Relaxed structures from a DFT study of the reaction O-H* + ZnMe2 → O-ZnMe* + CH4 (first ligand exchange) on amorphous InGaZnO4 with 6.9 OH per nm²

They can include metastable forms, forms that only their symmetry keeps from distorting, and reference structures, such as a clean host or a free molecule. Many lattices were held, and may come from another functional. Learned potentials proposed many of the starting structures, and made any amorphous part.

A slab (2 C, 12 Ga, 20 H, 12 In, 55 O and 13 Zn atoms), relaxed in r2SCAN+rVV10 with the first 49 atoms held:
114
Lattice="10.829 0 0 0.3179 10.7511 0 0 0 27.5" pbc="T T F"
H 6.159 1.301 6.038
H 9.985 6.903 6
O 6.706 1.677 6.732
H 1.832 8.44 6.737
O 10.09 6.826 6.95
O 8.868 9.608 7.05
H 6.772 5.285 7.134
O 2.513 8.651 7.381
H 3.297 10.146 7.561
Zn 3.717 7.121 7.902
Zn 6.086 3.032 8.03
O 6.423 4.947 7.963
O 2.601 5.678 8.016
In 7.698 0.346 8.124
Zn 0.766 6.134 8.088
Ga 9.493 8.29 8.071
O 3.888 10.652 8.162
O 5.386 7.717 8.442
O 4.489 2.702 9.114
O 0.259 7.92 9.051
O 1.716 3.176 9.243
Zn 1.709 9.127 9.236
Ga 4.83 9.322 9.173
O 7.258 2.042 9.269
In 2.622 1.39 9.402
H 9.552 5.044 9.396
O 10.501 5.272 9.447
O 8.415 7.617 9.45
O 6.345 10.305 9.376
In 3.377 4.463 9.578
In 6.727 6.307 9.645
O 9.246 10.39 9.787
O 0.994 0.127 9.881
O 3.435 8.628 10.243
In 5.629 1.426 10.6
O 8.09 4.944 10.619
O 4.987 5.459 10.582
Ga 10.218 0.599 10.681
O 9.913 2.411 10.734
Zn 8.079 2.971 10.749
In 10.23 7.105 10.838
In 7.68 9.351 10.783
In 0.573 3.853 10.89
O 3.678 0.929 11.12
O 2.184 5.177 11.183
Zn 4.381 7.154 11.381
O 6.286 7.765 11.385
O 6.467 2.804 11.964
Zn 2.419 8.978 11.968
O 0.566 8.509 11.881
O 6.585 0.072 11.983
O 1.534 2.361 12.125
O 10.401 5.534 12.22
Zn 5.663 4.574 12.306
Ga 8.673 4.973 12.446
O 8.772 8.316 12.44
O 9.948 0.352 12.528
Ga 2.889 1.191 12.869
O 3.3 7.317 12.906
Ga 7.122 7.546 13.094
Ga 10.279 9.342 13.09
O 8.901 3.298 13.231
O 7.174 5.712 13.231
In 2.29 5.43 13.283
O 3.043 10.102 13.337
In 10.75 2.18 13.463
In 6.543 1.273 13.601
O 4.245 4.605 13.67
O 4.449 1.637 13.879
O 6.003 8.488 14.211
Zn 4.098 8.608 14.155
O 1.634 1.338 14.466
O 0.965 4.067 14.547
Ga 4.697 3.228 14.779
O 1.306 6.61 14.826
O 10.816 9.649 14.835
O 6.582 2.962 15.008
Ga 8.391 3.356 15.047
O 7.424 0.066 15.098
Zn 1.91 10.296 15.201
H 1.871 7.279 15.28
O 8.413 7.926 15.412
O 9.746 2.12 15.476
O 9.109 4.942 15.604
Ga 7.057 9.184 15.567
O 2.895 8.66 15.732
Zn 9.229 0.323 15.776
Ga 0.226 5.352 15.774
In 1.494 2.545 16.126
Zn 10.345 8.427 16.232
O 3.603 3.112 16.294
Ga 8.536 6.44 16.516
H 4.159 6.136 16.607
H 3.328 8.656 16.594
H 3.747 3.86 16.905
O 1.412 0.645 17.03
O 10.346 6.699 16.977
O 0.921 4.252 17.222
O 6.165 8.978 17.152
O 9.979 10.029 17.371
H 0.632 0.386 17.543
C 4.226 5.774 17.643
H 6.8 2.331 17.734
O 7.171 6.386 17.709
H 6.705 7.249 17.683
H 6.065 9.786 17.664
H 8.128 3.5 17.857
Zn 5.869 4.721 17.909
H 3.243 5.376 17.919
H 0.411 4.278 18.038
H 9.342 9.951 18.087
C 7.12 3.257 18.222
H 4.378 6.661 18.271
H 7.223 3.054 19.294

A slab (2 C, 12 Ga, 20 H, 12 In, 55 O and 13 Zn atoms), relaxed in r2SCAN+rVV10 with the first 49 atoms held:
114
Lattice="10.829 0 0 0.3179 10.7511 0 0 0 27.5" pbc="T T F"
H 6.159 1.301 6.038
H 9.985 6.903 6
O 6.706 1.677 6.732
H 1.832 8.44 6.737
O 10.09 6.826 6.95
O 8.868 9.608 7.05
H 6.772 5.285 7.134
O 2.513 8.651 7.381
H 3.297 10.146 7.561
Zn 3.717 7.121 7.902
Zn 6.086 3.032 8.03
O 6.423 4.947 7.963
O 2.601 5.678 8.016
In 7.698 0.346 8.124
Zn 0.766 6.134 8.088
Ga 9.493 8.29 8.071
O 3.888 10.652 8.162
O 5.386 7.717 8.442
O 4.489 2.702 9.114
O 0.259 7.92 9.051
O 1.716 3.176 9.243
Zn 1.709 9.127 9.236
Ga 4.83 9.322 9.173
O 7.258 2.042 9.269
In 2.622 1.39 9.402
H 9.552 5.044 9.396
O 10.501 5.272 9.447
O 8.415 7.617 9.45
O 6.345 10.305 9.376
In 3.377 4.463 9.578
In 6.727 6.307 9.645
O 9.246 10.39 9.787
O 0.994 0.127 9.881
O 3.435 8.628 10.243
In 5.629 1.426 10.6
O 8.09 4.944 10.619
O 4.987 5.459 10.582
Ga 10.218 0.599 10.681
O 9.913 2.411 10.734
Zn 8.079 2.971 10.749
In 10.23 7.105 10.838
In 7.68 9.351 10.783
In 0.573 3.853 10.89
O 3.678 0.929 11.12
O 2.184 5.177 11.183
Zn 4.381 7.154 11.381
O 6.286 7.765 11.385
O 6.467 2.804 11.964
Zn 2.419 8.978 11.968
O 0.558 8.502 11.892
O 6.591 0.073 11.977
O 1.518 2.354 12.142
O 10.417 5.532 12.221
Zn 5.699 4.588 12.255
O 9.983 0.347 12.543
Ga 8.69 4.973 12.452
O 8.757 8.315 12.492
Ga 2.885 1.186 12.859
O 3.299 7.339 12.903
Ga 7.09 7.54 13.081
Ga 10.289 9.341 13.12
O 8.893 3.28 13.198
O 7.181 5.708 13.225
In 2.267 5.476 13.271
O 3.026 10.113 13.33
In 10.782 2.182 13.539
In 6.574 1.259 13.605
O 4.255 4.676 13.59
O 4.48 1.671 13.794
O 5.992 8.432 14.237
Zn 4.077 8.631 14.176
O 1.688 1.36 14.509
Ga 4.687 3.291 14.648
O 1.089 4.067 14.565
O 1.27 6.649 14.819
O 10.783 9.601 14.889
Ga 8.404 3.377 15.017
O 7.403 0.026 15.095
O 6.576 2.94 15.118
H 1.827 7.307 15.29
Zn 1.879 10.326 15.253
O 9.678 2.093 15.447
O 9.179 4.986 15.432
Ga 6.913 9.209 15.649
Zn 9.207 0.292 15.781
Ga 0.251 5.34 15.769
O 2.897 8.718 15.758
O 8.267 7.974 15.859
In 1.874 2.614 16.146
O 3.958 3.087 16.332
Zn 10.243 8.422 16.361
H 4.192 6.019 16.463
H 3.444 8.853 16.546
Ga 8.504 6.294 16.591
O 10.322 6.636 17.013
O 5.65 9.395 16.953
O 1.584 0.734 17.075
Zn 5.541 2.531 17.167
O 1.011 4.244 17.17
O 10.044 10.099 17.421
O 7.206 5.458 17.522
C 3.994 6.282 17.504
H 5.77 10.201 17.467
H 0.784 0.574 17.596
H 2.927 6.469 17.632
H 6.476 6.046 17.745
H 4.551 7.185 17.766
H 7.747 1.66 17.941
H 0.724 4.355 18.081
H 4.286 5.448 18.146
H 9.42 10.075 18.152
C 6.795 1.854 18.445
H 6.462 0.936 18.938
H 6.966 2.611 19.214

A slab (2 C, 12 Ga, 20 H, 12 In, 55 O and 13 Zn atoms), relaxed in r2SCAN+rVV10 with the first 49 atoms held:
114
Lattice="10.829 0 0 0.3179 10.7511 0 0 0 27.5" pbc="T T F"
H 6.159 1.301 6.038
H 9.985 6.903 6
O 6.706 1.677 6.732
H 1.831 8.44 6.737
O 10.09 6.826 6.95
O 8.868 9.608 7.05
H 6.772 5.285 7.134
O 2.513 8.651 7.381
H 3.297 10.146 7.561
Zn 3.717 7.121 7.902
Zn 6.086 3.032 8.03
O 6.423 4.947 7.963
O 2.601 5.678 8.016
In 7.698 0.346 8.124
Zn 0.766 6.134 8.088
Ga 9.493 8.29 8.071
O 3.888 10.652 8.162
O 5.386 7.717 8.442
O 4.489 2.702 9.114
O 0.259 7.92 9.051
O 1.716 3.176 9.243
Zn 1.709 9.127 9.236
Ga 4.83 9.322 9.173
O 7.258 2.042 9.269
In 2.622 1.39 9.402
H 9.552 5.044 9.396
O 10.501 5.272 9.447
O 6.345 10.305 9.376
O 8.415 7.617 9.45
In 3.377 4.463 9.578
In 6.727 6.307 9.645
O 9.246 10.389 9.787
O 0.994 0.127 9.881
O 3.435 8.629 10.243
In 5.629 1.426 10.6
O 8.09 4.944 10.619
O 4.987 5.459 10.582
Ga 10.218 0.599 10.681
O 9.913 2.411 10.734
Zn 8.079 2.971 10.749
In 10.23 7.105 10.838
In 7.68 9.351 10.783
In 0.573 3.853 10.89
O 3.678 0.929 11.12
O 2.184 5.177 11.183
Zn 4.381 7.154 11.381
O 6.287 7.765 11.385
O 6.467 2.804 11.964
Zn 2.419 8.977 11.968
O 0.566 8.51 11.88
O 6.584 0.072 11.982
O 1.535 2.361 12.125
O 10.4 5.533 12.22
Zn 5.661 4.573 12.308
Ga 8.673 4.971 12.446
O 8.772 8.316 12.439
O 9.947 0.352 12.527
Ga 2.89 1.19 12.87
O 3.301 7.316 12.906
Ga 7.123 7.545 13.093
Ga 10.279 9.341 13.089
O 8.901 3.296 13.232
O 7.174 5.711 13.232
In 2.291 5.427 13.283
O 3.045 10.101 13.337
In 10.75 2.179 13.462
In 6.544 1.275 13.599
O 4.245 4.601 13.672
O 4.449 1.635 13.881
O 6.005 8.487 14.211
Zn 4.099 8.607 14.155
O 1.633 1.337 14.466
O 0.963 4.064 14.545
Ga 4.694 3.224 14.784
O 1.304 6.608 14.821
O 10.817 9.649 14.833
O 6.581 2.96 15.01
Ga 8.391 3.353 15.049
O 7.431 0.066 15.09
Zn 1.91 10.296 15.2
H 1.869 7.278 15.274
O 8.417 7.924 15.403
O 9.749 2.12 15.478
O 9.107 4.939 15.607
Ga 7.065 9.186 15.562
O 2.889 8.656 15.728
Zn 9.232 0.322 15.775
Ga 0.225 5.35 15.77
In 1.483 2.541 16.127
Zn 10.349 8.426 16.229
O 3.594 3.108 16.296
H 4.192 6.143 16.476
Ga 8.538 6.442 16.511
H 3.315 8.638 16.593
H 3.731 3.866 16.895
O 1.405 0.641 17.03
O 10.349 6.699 16.973
O 0.921 4.253 17.221
O 6.189 8.99 17.157
O 9.976 10.026 17.369
H 0.625 0.38 17.543
C 4.229 5.828 17.529
O 7.181 6.405 17.714
H 6.725 7.274 17.688
H 6.079 9.804 17.657
H 6.735 2.349 17.764
H 3.234 5.455 17.798
H 8.085 3.495 17.863
Zn 5.85 4.761 17.868
H 0.412 4.284 18.037
H 4.381 6.739 18.121
H 9.334 9.944 18.081
C 7.069 3.282 18.228
H 7.162 3.108 19.306

A slab (2 C, 12 Ga, 20 H, 12 In, 55 O and 13 Zn atoms), relaxed in r2SCAN+rVV10 with the first 49 atoms held:
114
Lattice="10.829 0 0 0.3179 10.7511 0 0 0 27.5" pbc="T T F"
H 6.159 1.301 6.038
H 9.985 6.903 6
O 6.706 1.677 6.732
H 1.831 8.44 6.737
O 10.09 6.826 6.95
O 8.868 9.608 7.05
H 6.772 5.285 7.134
O 2.513 8.651 7.381
H 3.297 10.146 7.561
Zn 3.717 7.121 7.902
Zn 6.086 3.032 8.03
O 6.423 4.947 7.963
O 2.601 5.678 8.016
In 7.698 0.346 8.124
Zn 0.766 6.134 8.088
Ga 9.493 8.29 8.071
O 3.888 10.652 8.162
O 5.386 7.717 8.442
O 4.489 2.702 9.114
O 0.259 7.92 9.051
O 1.716 3.176 9.243
Zn 1.709 9.127 9.236
Ga 4.83 9.322 9.173
O 7.258 2.042 9.269
In 2.622 1.39 9.402
H 9.552 5.044 9.396
O 10.501 5.272 9.447
O 6.345 10.305 9.376
O 8.415 7.617 9.45
In 3.377 4.463 9.578
In 6.727 6.307 9.645
O 9.246 10.389 9.787
O 0.994 0.127 9.881
O 3.435 8.629 10.243
In 5.629 1.426 10.6
O 8.09 4.944 10.619
O 4.987 5.459 10.582
Ga 10.218 0.599 10.681
O 9.913 2.411 10.734
Zn 8.079 2.971 10.749
In 10.23 7.105 10.838
In 7.68 9.351 10.783
In 0.573 3.853 10.89
O 3.678 0.929 11.12
O 2.184 5.177 11.183
Zn 4.381 7.154 11.381
O 6.287 7.765 11.385
O 6.467 2.804 11.964
Zn 2.419 8.977 11.968
O 0.558 8.518 11.876
O 6.586 0.073 11.984
O 1.536 2.36 12.127
O 10.404 5.538 12.218
Zn 5.663 4.569 12.293
Ga 8.676 4.98 12.441
O 9.947 0.352 12.53
O 8.76 8.313 12.471
Ga 2.894 1.19 12.875
O 3.299 7.316 12.903
Ga 7.099 7.535 13.081
Ga 10.276 9.343 13.095
O 8.908 3.311 13.229
O 7.174 5.706 13.231
In 2.295 5.427 13.282
O 3.049 10.1 13.336
In 10.751 2.18 13.466
In 6.541 1.265 13.612
O 4.249 4.597 13.647
O 4.451 1.645 13.894
O 5.997 8.456 14.215
Zn 4.084 8.594 14.175
O 1.63 1.331 14.467
O 0.956 4.062 14.543
Ga 4.715 3.246 14.784
O 1.282 6.613 14.795
O 10.792 9.629 14.847
O 6.595 2.948 15.036
Ga 8.399 3.376 15.04
O 7.422 0.028 15.087
Zn 1.894 10.294 15.208
H 1.842 7.284 15.255
O 9.733 2.119 15.474
O 9.102 4.957 15.641
Ga 6.991 9.182 15.597
O 8.344 7.929 15.661
O 2.857 8.651 15.726
Zn 9.22 0.315 15.76
Ga 0.227 5.357 15.766
H 4.795 6.23 16.032
In 1.518 2.551 16.122
O 3.603 3.192 16.29
Zn 10.321 8.44 16.285
H 3.325 8.66 16.571
H 3.649 4.057 16.739
Ga 8.572 6.405 16.675
O 1.421 0.657 17.03
O 10.403 6.699 17.01
O 5.828 9.176 17.017
C 4.52 6.096 17.088
O 0.97 4.274 17.201
H 3.426 6.082 17.165
H 4.932 5.136 17.43
O 10.001 10.073 17.391
H 0.639 0.408 17.545
H 5.91 9.928 17.614
H 0.554 4.356 18.064
O 7.413 6.198 18.057
H 9.372 10.005 18.115
Zn 5.42 7.346 18.316
H 7.863 6.312 18.902
C 5.806 8.243 20.01
H 6.794 8.724 19.986
H 5.075 9.027 20.237
H 5.805 7.556 20.863

A slab (2 C, 12 Ga, 20 H, 12 In, 55 O and 13 Zn atoms), relaxed in r2SCAN+rVV10 with the first 49 atoms held:
114
Lattice="10.829 0 0 0.3179 10.7511 0 0 0 27.5" pbc="T T F"
H 6.159 1.301 6.038
H 9.985 6.903 6
O 6.706 1.677 6.732
H 1.831 8.44 6.737
O 10.09 6.826 6.95
O 8.868 9.608 7.05
H 6.772 5.285 7.134
O 2.513 8.651 7.381
H 3.297 10.146 7.561
Zn 3.717 7.121 7.902
Zn 6.086 3.032 8.03
O 6.423 4.947 7.963
O 2.601 5.678 8.016
In 7.698 0.346 8.124
Zn 0.766 6.134 8.088
Ga 9.493 8.29 8.071
O 3.888 10.652 8.162
O 5.386 7.717 8.442
O 4.489 2.702 9.114
O 0.259 7.92 9.051
O 1.716 3.176 9.243
Zn 1.709 9.127 9.236
Ga 4.83 9.322 9.173
O 7.258 2.042 9.269
In 2.622 1.39 9.402
H 9.552 5.044 9.396
O 10.501 5.272 9.447
O 6.345 10.305 9.376
O 8.415 7.617 9.45
In 3.377 4.463 9.578
In 6.727 6.307 9.645
O 9.246 10.389 9.787
O 0.994 0.127 9.881
O 3.435 8.629 10.243
In 5.629 1.426 10.6
O 8.09 4.944 10.619
O 4.987 5.459 10.582
Ga 10.218 0.599 10.681
O 9.913 2.411 10.734
Zn 8.079 2.971 10.749
In 10.23 7.105 10.838
In 7.68 9.351 10.783
In 0.573 3.853 10.89
O 3.678 0.929 11.12
O 2.184 5.177 11.183
Zn 4.381 7.154 11.381
O 6.287 7.765 11.385
O 6.467 2.804 11.964
Zn 2.419 8.977 11.968
O 0.567 8.51 11.879
O 6.586 0.072 11.982
O 1.539 2.362 12.126
O 10.401 5.533 12.22
Zn 5.663 4.574 12.307
Ga 8.674 4.968 12.447
O 8.773 8.316 12.438
O 9.949 0.351 12.528
Ga 2.894 1.191 12.87
O 3.3 7.316 12.906
Ga 7.126 7.543 13.092
Ga 10.28 9.341 13.089
O 8.903 3.292 13.231
O 7.176 5.71 13.231
In 2.294 5.426 13.284
O 3.046 10.101 13.336
In 10.755 2.177 13.462
In 6.548 1.275 13.599
O 4.249 4.603 13.675
O 4.453 1.636 13.882
O 6.006 8.489 14.205
Zn 4.1 8.607 14.153
O 1.638 1.337 14.466
O 0.967 4.063 14.546
Ga 4.7 3.226 14.785
O 1.308 6.606 14.827
O 10.819 9.645 14.833
O 6.586 2.959 15.01
Ga 8.396 3.35 15.048
O 7.433 0.066 15.091
Zn 1.913 10.294 15.199
H 1.872 7.276 15.281
O 8.416 7.923 15.399
O 9.754 2.117 15.478
O 9.11 4.938 15.6
Ga 7.064 9.185 15.557
O 2.896 8.657 15.73
Zn 9.235 0.32 15.775
Ga 0.226 5.347 15.772
In 1.491 2.541 16.127
Zn 10.349 8.422 16.229
O 3.601 3.113 16.297
Ga 8.533 6.439 16.506
H 4.134 6.139 16.599
H 3.328 8.653 16.593
H 3.74 3.864 16.905
O 1.41 0.639 17.029
O 10.343 6.695 16.974
O 6.171 8.984 17.143
O 0.916 4.247 17.222
O 9.977 10.023 17.369
H 0.629 0.38 17.542
C 4.21 5.789 17.639
H 6.782 2.348 17.742
O 7.165 6.396 17.695
H 6.704 7.263 17.668
H 6.072 9.793 17.653
H 8.111 3.517 17.856
Zn 5.855 4.741 17.906
H 3.231 5.389 17.925
H 0.402 4.273 18.035
H 9.338 9.944 18.083
C 7.103 3.276 18.225
H 4.363 6.684 18.256
H 7.208 3.078 19.298

A slab (2 C, 12 Ga, 20 H, 12 In, 55 O and 13 Zn atoms), relaxed in r2SCAN+rVV10 with the first 49 atoms held:
114
Lattice="10.829 0 0 0.3179 10.7511 0 0 0 27.5" pbc="T T F"
H 6.159 1.301 6.038
H 9.985 6.903 6
O 6.706 1.677 6.732
H 1.832 8.44 6.737
O 10.09 6.826 6.95
O 8.868 9.608 7.05
H 6.772 5.285 7.134
O 2.513 8.651 7.381
H 3.297 10.146 7.561
Zn 3.717 7.121 7.902
Zn 6.086 3.032 8.03
O 6.423 4.947 7.963
O 2.601 5.678 8.016
In 7.698 0.346 8.124
Zn 0.766 6.134 8.088
Ga 9.493 8.29 8.071
O 3.888 10.652 8.162
O 5.386 7.717 8.442
O 4.489 2.702 9.114
O 0.259 7.92 9.051
O 1.716 3.176 9.243
Zn 1.709 9.127 9.236
Ga 4.83 9.322 9.173
O 7.258 2.042 9.269
In 2.622 1.39 9.402
H 9.552 5.044 9.396
O 10.501 5.272 9.447
O 8.415 7.617 9.45
O 6.345 10.305 9.376
In 3.377 4.463 9.578
In 6.727 6.307 9.645
O 9.246 10.39 9.787
O 0.994 0.127 9.881
O 3.435 8.628 10.243
In 5.629 1.426 10.6
O 8.09 4.944 10.619
O 4.987 5.459 10.582
Ga 10.218 0.599 10.681
O 9.913 2.411 10.734
Zn 8.079 2.971 10.749
In 10.23 7.105 10.838
In 7.68 9.351 10.783
In 0.573 3.853 10.89
O 3.678 0.929 11.12
O 2.184 5.177 11.183
Zn 4.381 7.154 11.381
O 6.286 7.765 11.385
O 6.467 2.804 11.964
Zn 2.419 8.978 11.968
O 0.566 8.51 11.88
O 6.584 0.072 11.983
O 1.535 2.361 12.125
O 10.401 5.533 12.22
Zn 5.66 4.573 12.308
Ga 8.672 4.972 12.446
O 8.772 8.316 12.439
O 9.947 0.352 12.527
Ga 2.889 1.191 12.87
O 3.3 7.316 12.906
Ga 7.123 7.545 13.094
Ga 10.278 9.342 13.089
O 8.9 3.298 13.233
O 7.173 5.711 13.232
In 2.289 5.428 13.283
O 3.044 10.101 13.337
In 10.748 2.18 13.462
In 6.542 1.275 13.6
O 4.243 4.602 13.672
O 4.448 1.635 13.881
O 6.004 8.487 14.212
Zn 4.098 8.607 14.154
O 1.631 1.337 14.466
O 0.962 4.064 14.546
Ga 4.692 3.225 14.784
O 1.303 6.609 14.821
O 10.816 9.649 14.833
O 6.579 2.961 15.01
Ga 8.389 3.356 15.049
O 7.428 0.067 15.091
Zn 1.91 10.295 15.2
H 1.869 7.278 15.274
O 8.415 7.923 15.405
O 9.747 2.121 15.478
O 9.107 4.94 15.609
Ga 7.063 9.185 15.563
O 2.89 8.656 15.728
Zn 9.231 0.323 15.775
Ga 0.225 5.35 15.772
In 1.483 2.541 16.127
Zn 10.348 8.427 16.229
O 3.594 3.105 16.296
H 4.195 6.136 16.483
Ga 8.539 6.443 16.516
H 3.316 8.64 16.593
H 3.733 3.86 16.899
O 1.405 0.64 17.03
O 10.35 6.7 16.975
O 0.92 4.252 17.222
O 6.189 8.987 17.159
O 9.974 10.026 17.369
H 0.626 0.38 17.544
C 4.235 5.816 17.534
O 7.184 6.403 17.72
H 6.724 7.27 17.693
H 6.078 9.801 17.659
H 6.75 2.341 17.759
H 3.241 5.443 17.805
H 8.097 3.49 17.854
Zn 5.859 4.751 17.866
H 0.411 4.282 18.038
H 4.389 6.726 18.129
H 9.332 9.945 18.081
C 7.083 3.275 18.222
H 7.179 3.101 19.3

A slab (2 C, 12 Ga, 20 H, 12 In, 55 O and 13 Zn atoms), relaxed in r2SCAN+rVV10 with the first 49 atoms held:
114
Lattice="10.829 0 0 0.3179 10.7511 0 0 0 27.5" pbc="T T F"
H 6.159 1.301 6.038
H 9.985 6.903 6
O 6.706 1.677 6.732
H 1.831 8.44 6.737
O 10.09 6.826 6.95
O 8.868 9.608 7.05
H 6.772 5.285 7.134
O 2.513 8.651 7.381
H 3.297 10.146 7.561
Zn 3.717 7.121 7.902
Zn 6.086 3.032 8.03
O 6.423 4.947 7.963
O 2.601 5.678 8.016
In 7.698 0.346 8.124
Zn 0.766 6.134 8.088
Ga 9.493 8.29 8.071
O 3.888 10.652 8.162
O 5.386 7.717 8.442
O 4.489 2.702 9.114
O 0.259 7.92 9.051
O 1.716 3.176 9.243
Zn 1.709 9.127 9.236
Ga 4.83 9.322 9.173
O 7.258 2.042 9.269
In 2.622 1.39 9.402
H 9.552 5.044 9.396
O 10.501 5.272 9.447
O 6.345 10.305 9.376
O 8.415 7.617 9.45
In 3.377 4.463 9.578
In 6.727 6.307 9.645
O 9.246 10.389 9.787
O 0.994 0.127 9.881
O 3.435 8.629 10.243
In 5.629 1.426 10.6
O 8.09 4.944 10.619
O 4.987 5.459 10.582
Ga 10.218 0.599 10.681
O 9.913 2.411 10.734
Zn 8.079 2.971 10.749
In 10.23 7.105 10.838
In 7.68 9.351 10.783
In 0.573 3.853 10.89
O 3.678 0.929 11.12
O 2.184 5.177 11.183
Zn 4.381 7.154 11.381
O 6.287 7.765 11.385
O 6.467 2.804 11.964
Zn 2.419 8.977 11.968
O 0.567 8.509 11.88
O 6.584 0.072 11.981
O 1.537 2.361 12.124
O 10.401 5.533 12.221
Zn 5.662 4.574 12.306
Ga 8.674 4.971 12.446
O 8.773 8.316 12.438
O 9.947 0.352 12.527
Ga 2.892 1.19 12.87
O 3.3 7.315 12.906
Ga 7.124 7.544 13.094
Ga 10.279 9.341 13.088
O 8.902 3.296 13.23
O 7.175 5.711 13.231
In 2.292 5.427 13.283
O 3.047 10.099 13.337
In 10.751 2.179 13.459
In 6.546 1.275 13.597
O 4.247 4.602 13.672
O 4.451 1.635 13.882
O 6.005 8.487 14.211
Zn 4.099 8.603 14.156
O 1.634 1.336 14.464
O 0.964 4.065 14.545
Ga 4.698 3.225 14.783
O 1.303 6.609 14.821
O 10.817 9.646 14.832
O 6.583 2.959 15.01
Ga 8.392 3.353 15.046
O 7.435 0.065 15.085
Zn 1.908 10.294 15.195
H 1.868 7.279 15.274
O 8.416 7.92 15.398
O 9.751 2.12 15.476
O 9.108 4.937 15.608
Ga 7.068 9.186 15.559
O 2.888 8.656 15.727
Zn 9.235 0.323 15.773
Ga 0.225 5.35 15.77
In 1.487 2.543 16.123
Zn 10.347 8.425 16.229
O 3.596 3.115 16.294
H 4.175 6.152 16.494
Ga 8.537 6.441 16.511
H 3.311 8.637 16.594
H 3.729 3.876 16.891
O 1.405 0.641 17.026
O 10.348 6.699 16.973
O 0.92 4.251 17.221
O 6.201 8.993 17.159
O 9.97 10.025 17.368
H 0.629 0.384 17.546
C 4.219 5.835 17.546
O 7.179 6.406 17.713
H 6.725 7.276 17.689
H 6.077 9.811 17.651
H 6.716 2.352 17.77
H 3.227 5.457 17.819
H 8.071 3.492 17.863
Zn 5.843 4.769 17.875
H 0.406 4.278 18.034
H 4.371 6.746 18.139
H 9.323 9.942 18.074
C 7.056 3.284 18.231
H 7.151 3.112 19.31

A slab (1 C, 12 Ga, 16 H, 12 In, 55 O and 13 Zn atoms), relaxed in r2SCAN+rVV10 with the first 49 atoms held:
109
Lattice="10.829 0 0 0.3179 10.7511 0 0 0 27.5" pbc="T T F"
H 6.159 1.301 6.038
H 9.985 6.903 6
O 6.706 1.677 6.732
H 1.831 8.44 6.737
O 10.09 6.826 6.95
O 8.868 9.608 7.05
H 6.772 5.285 7.134
O 2.513 8.651 7.381
H 3.297 10.146 7.561
Zn 3.717 7.121 7.902
Zn 6.086 3.032 8.03
O 6.423 4.947 7.963
O 2.601 5.678 8.016
In 7.698 0.346 8.124
Zn 0.766 6.134 8.088
Ga 9.493 8.29 8.071
O 3.888 10.652 8.162
O 5.386 7.717 8.442
O 4.489 2.702 9.114
O 0.259 7.92 9.051
O 1.716 3.176 9.243
Zn 1.709 9.127 9.236
Ga 4.83 9.322 9.173
O 7.258 2.042 9.269
In 2.622 1.39 9.402
H 9.552 5.044 9.396
O 10.501 5.272 9.447
O 6.345 10.305 9.376
O 8.415 7.617 9.45
In 3.377 4.463 9.578
In 6.727 6.307 9.645
O 9.246 10.389 9.787
O 0.994 0.127 9.881
O 3.435 8.629 10.243
In 5.629 1.426 10.6
O 8.09 4.944 10.619
O 4.987 5.459 10.582
Ga 10.218 0.599 10.681
O 9.913 2.411 10.734
Zn 8.079 2.971 10.749
In 10.23 7.105 10.838
In 7.68 9.351 10.783
In 0.573 3.853 10.89
O 3.678 0.929 11.12
O 2.184 5.177 11.183
Zn 4.381 7.154 11.381
O 6.287 7.765 11.385
O 6.467 2.804 11.964
Zn 2.419 8.977 11.968
O 0.565 8.5 11.893
O 6.573 0.065 11.986
O 1.532 2.337 12.099
O 10.401 5.538 12.223
Zn 5.657 4.57 12.302
Ga 8.678 4.963 12.45
O 9.956 0.341 12.533
O 8.769 8.306 12.483
Ga 2.895 1.206 12.871
O 3.318 7.338 12.91
Ga 7.108 7.526 13.064
Ga 10.289 9.338 13.112
O 8.888 3.274 13.209
O 7.172 5.701 13.219
In 2.28 5.453 13.297
O 3.049 10.111 13.322
In 10.755 2.186 13.455
In 6.571 1.28 13.604
O 4.256 4.621 13.676
O 4.46 1.65 13.891
Zn 4.16 8.675 14.073
O 6.049 8.43 14.238
O 1.63 1.315 14.453
O 0.943 4.02 14.484
Ga 4.725 3.247 14.784
O 10.822 9.589 14.87
O 7.486 0.022 15.036
O 6.605 2.947 15.038
Ga 8.411 3.389 15.035
O 1.491 6.555 14.976
Zn 1.916 10.269 15.202
O 9.746 2.133 15.483
O 9.128 5.019 15.469
Ga 6.957 9.248 15.636
Ga 0.229 5.356 15.697
Zn 9.259 0.317 15.763
O 3.194 8.846 15.837
O 8.275 8.011 15.948
In 1.489 2.537 16.102
O 3.602 3.189 16.291
Zn 2.809 6.891 16.276
Zn 10.278 8.433 16.34
H 3.911 9.185 16.426
Ga 8.538 6.331 16.676
H 3.642 3.998 16.823
O 5.644 9.562 16.88
O 1.448 0.642 17.014
O 10.374 6.662 16.988
O 0.92 4.249 17.167
H 4.846 5.679 17.226
H 5.687 10.46 17.227
O 10.071 10.112 17.41
H 0.667 0.38 17.528
C 3.977 6.193 17.654
O 7.373 5.554 17.792
H 0.421 4.297 17.988
H 9.432 10.061 18.127
H 6.727 6.164 18.164
H 4.361 7.035 18.24
H 3.467 5.513 18.344
